First-principles data

| compound | space group | case | theory | ΔE<sub>mix</sub> [meV atom⁻¹] | regular-solution interaction parameter [eV per shared site] | mass per unit volume [g/cm^3] | volume expansion relative to Vegard's rule [%] |
|---|---|---|---|---|---|---|---|
| Ru0.733Sc0.267Al | Pm-3m | random alloy | r2SCAN meta-GGA | 5.1 | 0.052 | 6.43 | -0.6 |